{"compound": "ordered Sr0.5Ca0.5SnO3", "space_group": "P4/mmm, No. 123", "method": "WC", "calculated energy band gap [eV]": 1.50}
{"compound": "ordered Hf0.5Zr0.5NiSi2", "space_group": "P4mm, No. 99", "system": "at 2 gigapascals", "method": "r²SCAN", "calculated energy band gap [eV]": 0.00}
{"compound": "MoW3S7Te", "space_group": "P3m1", "method": "HSE06+D3(BJ)", "calculated energy band gap [eV]": 0.78}
{"compound": "Nb2TaVSn4Sb4", "space_group": "I4mm", "method": "GGA-PBEsol", "calculated energy band gap [eV]": 0.00}